compound	symmetry	method	mean atomic volume [Å³ per atom]
tetragonal BaAu3In	I4mm	GGA-PBEsol	24.8